GeSiN2O (Cc, no. 9) | GGA-PBEsol | G_VRH 75.12 GPa | Young's modulus E in the Hill approximation 178.6 GPa | VRH Poisson's ratio 0.189 | longitudinal acoustic velocity (polycrystalline average) 7.245 km s⁻¹ | transverse acoustic velocity vT in polycrystalline form 4.487 km s⁻¹
ZnCuGaAl (Cmme) | GGA-PBEsol | enthalpy of formation -0.02 eV/atom